DFT results

| Compound | Symmetry | Case | Method | Remark | Result | measured |
|---|---|---|---|---|---|---|
| Pb4HgS2Se3 | R3m | - | HSE06 hybrid DFT | - | crystal density 6.201 g/cm^3; mean nearest-neighbor separation 2.780 Å; unit-cell edge length a 4.292 Å; cell length c 67.00 Å; mean distance d_avg of the 4 nearest atoms from the Pb site 2.946 Å | - |
| Al2PbBr6 | R3 | - | HSE06+D3 | - | crystal density 3.826 g/cm^3; mean nearest-neighbor separation 2.445 Å; unit-cell edge length a 6.944 Å; cell length c 23.09 Å; mean distance d_avg of the 4 nearest atoms from the Al site 2.396 Å | - |
| Sn3PtO8 | Immm | - | r2SCAN meta-GGA | - | crystal density 7.924 g/cm^3; mean nearest-neighbor separation 2.031 Å; unit-cell edge length a 6.421 Å; unit cell dimension b 6.645 Å; cell length c 6.672 Å; average distance from Pt to its 6 nearest neighbors 2.028 Å | - |
| Ca2SeH2 | I4/mmm | - | HSE06 hybrid DFT | - | crystal density 3.169 g/cm^3; mean nearest-neighbor separation 2.456 Å; unit-cell edge length a 3.749 Å; cell length c 12.02 Å; mean distance d_avg of the 4 nearest atoms from the Ca site 2.282 Å | - |
| iron(II) oxide | P42/mmc | - | DFT (PBEsol) | not the ground state | crystal density 6.133 g/cm^3; mean nearest-neighbor separation 1.887 Å; unit-cell edge length a 2.736 Å; cell length c 5.198 Å; mean distance d_avg of the 4 nearest atoms from the Fe site 1.887 Å | FeO (wüstite, Fm-3m): density = 5.7 g/cm³ |
| Ba2RuGaO6 | Fm-3m | - | HSE06 hybrid DFT | not the ground state | crystal density 7.140 g/cm^3; mean nearest-neighbor separation 2.136 Å; unit-cell edge length a 7.956 Å; mean distance d_avg of the 6 nearest atoms from the Ga site 2.020 Å | - |
| SrCa2LaRh | P4/mmm | - | r2SCAN meta-GGA | - | crystal density 3.671 g/cm^3; mean nearest-neighbor separation 3.056 Å; unit-cell edge length a 5.824 Å; cell length c 5.463 Å; mean distance d_avg of the 6 nearest atoms from the Rh site 2.852 Å | - |
| Nb5Zn | P-62m | - | r2SCAN meta-GGA | - | crystal density 8.250 g/cm^3; mean nearest-neighbor separation 2.895 Å; unit-cell edge length a 5.027 Å; cell length c 4.875 Å; mean distance d_avg of the 12 nearest atoms from the Nb site 2.930 Å | - |
| Cd5SSe3Te | I4mm | - | r2SCAN meta-GGA | - | crystal density 6.720 g/cm^3; mean nearest-neighbor separation 2.750 Å; unit-cell edge length a 4.043 Å; cell length c 28.99 Å; mean distance d_avg of the 6 nearest atoms from the Cd site 2.876 Å | - |
| Li2SnBr6 | R-3 | at 4 gigapascals | HSE06+D3 | - | crystal density 4.904 g/cm^3; mean nearest-neighbor separation 2.591 Å; mean distance d_avg of the 3 nearest atoms from the Li site 2.611 Å | - |
| MgPd2In | Fm-3m | - | r2SCAN meta-GGA | - | crystal density 8.809 g/cm^3; mean nearest-neighbor separation 2.783 Å; unit-cell edge length a 6.426 Å; mean distance d_avg of the 8 nearest atoms from the Mg site 2.783 Å | - |
| Ag3Si2 | R-3m | - | r2SCAN meta-GGA | - | crystal density 7.707 g/cm^3; mean nearest-neighbor separation 2.733 Å; unit-cell edge length a 2.930 Å; cell length c 33.01 Å; mean distance d_avg of the 12 nearest atoms from the Ag site 2.864 Å | - |
| Cu2FeBr4 | I-42m | - | HSE06 hybrid DFT | - | crystal density 4.376 g/cm^3; mean nearest-neighbor separation 2.472 Å; unit-cell edge length a 5.779 Å; cell length c 11.42 Å; mean distance d_avg of the 3 nearest atoms from the Br site 2.478 Å | - |
| Rh2PdAuNi4Ge4 | I4mm | - | r2SCAN meta-GGA | - | crystal density 10.65 g/cm^3; mean nearest-neighbor separation 2.386 Å; unit-cell edge length a 5.091 Å; cell length c 12.44 Å; average distance from Pd to its 13 nearest neighbors 2.832 Å; average distance from Au to its 13 nearest neighbors 2.837 Å | - |
| Hg4Si3GeTe4 | P3m1 | - | r2SCAN+rVV10 | - | crystal density 7.990 g/cm^3; mean nearest-neighbor separation 2.783 Å; unit-cell edge length a 8.063 Å; average distance from Ge to its 6 nearest neighbors 2.868 Å; average distance from Si to its 6 nearest neighbors 2.796 Å | - |
| HfTi5Fe4Ni2 | I4/mmm | - | r2SCAN meta-GGA | - | crystal density 7.874 g/cm^3; mean nearest-neighbor separation 2.563 Å; unit-cell edge length a 4.229 Å; cell length c 17.89 Å; average distance from Hf to its 8 nearest neighbors 2.627 Å; average distance from Ti to its 8 nearest neighbors 2.580 Å | - |
| Al4Pb | I4/m | - | r2SCAN meta-GGA | - | crystal density 5.347 g/cm^3; mean nearest-neighbor separation 2.843 Å; unit-cell edge length a 6.771 Å; cell length c 4.269 Å; mean distance d_avg of the 12 nearest atoms from the Pb site 3.068 Å | - |
| MnFe2Al2In | I4/mmm | - | DFT (PBEsol) | - | crystal density 7.052 g/cm^3; mean nearest-neighbor separation 2.539 Å; unit-cell edge length a 4.052 Å; cell length c 19.24 Å; average distance from Al to its 8 nearest neighbors 2.558 Å; average distance from In to its 8 nearest neighbors 2.646 Å | - |
| SrCr2F6 | P-31m | - | r2SCAN meta-GGA | - | crystal density 3.784 g/cm^3; mean nearest-neighbor separation 2.131 Å; unit-cell edge length a 5.614 Å; cell length c 4.914 Å; mean distance d_avg of the 6 nearest atoms from the Cr site 2.091 Å | - |
| TaNb5 | Cmmm | - | DFT (PBEsol) | - | crystal density 10.19 g/cm^3; mean nearest-neighbor separation 2.827 Å; unit-cell edge length a 4.630 Å; unit cell dimension b 9.829 Å; cell length c 4.625 Å; mean distance d_avg of the 8 nearest atoms from the Nb site 2.834 Å | - |
| LaSb2B2N | I4/mmm | - | r2SCAN meta-GGA | - | crystal density 6.206 g/cm^3; mean nearest-neighbor separation 2.078 Å; unit-cell edge length a 5.012 Å; cell length c 8.905 Å; mean distance d_avg of the 4 nearest atoms from the Sb site 2.654 Å | - |
| TaZn3 | P-6m2 | - | r2SCAN meta-GGA | - | crystal density 10.12 g/cm^3; mean nearest-neighbor separation 2.713 Å; unit-cell edge length a 2.840 Å; cell length c 8.853 Å; mean distance d_avg of the 12 nearest atoms from the Zn site 2.784 Å | - |
| Lu3Se2SF3 | R32 | - | r2SCAN meta-GGA | - | crystal density 8.441 g/cm^3; mean nearest-neighbor separation 2.465 Å; unit-cell edge length a 6.730 Å; cell length c 11.62 Å; mean distance d_avg of the 3 nearest atoms from the Lu site 2.243 Å | - |
| In5GaAsP3Sb2 | P1 | - | r2SCAN meta-GGA | - | crystal density 5.204 g/cm^3; mean nearest-neighbor separation 2.555 Å; unit-cell edge length a 6.078 Å; unit cell dimension b 6.079 Å; cell length c 9.602 Å; average distance from P to its 4 nearest neighbors 2.551 Å | - |